Computed values

r2SCAN+SOC run on Ti2WC2Si in P3m1, no. 156 finished: cell volume per atom = 11.9 Å3/atom